Ti2SnS4 (#12) by r²SCAN => wavelength at the reflectance minimum 440 nm, R at the reflectance dip 25 %
Sr3NiFe2O9 (#164) by r2SCAN+U => wavelength at the reflectance minimum 600 nm, R at the reflectance dip 20 %
Sc2MgZrRh4 (#166) by r²SCAN => wavelength at the reflectance minimum 460 nm, R at the reflectance dip 36 %
Sc5CS4 (#139) by r²SCAN => wavelength at the reflectance minimum 450 nm, R at the reflectance dip 20 %
ScPt2Zn3 (#191) by r²SCAN => wavelength at the reflectance minimum 540 nm, R at the reflectance dip 41 %
UAsSe (#129) by r²SCAN => wavelength at the reflectance minimum 510 nm, R at the reflectance dip 28 %
HfTa6Mo2 (#12) by r²SCAN => wavelength at the reflectance minimum 470 nm, R at the reflectance dip 48 %
SrCa2ScSe4 (P2/m) by r2SCAN+rVV10 => wavelength at the reflectance minimum 720 nm, R at the reflectance dip 9 %
Y3Au5 (#189) by r²SCAN => wavelength at the reflectance minimum 540 nm, R at the reflectance dip 44 %
ScMg3 (#221) by r²SCAN => wavelength at the reflectance minimum 560 nm, R at the reflectance dip 48 %
PrAl2Si2 (#164) by r²SCAN => wavelength at the reflectance minimum 660 nm, R at the reflectance dip 43 %
BaZnGe (#194) by r²SCAN => wavelength at the reflectance minimum 520 nm, R at the reflectance dip 33 %